DFT results

Calculations on RuW3 in No. 71 with r²SCAN+SOC yield a volume per atom of 15.4 A^3/atom.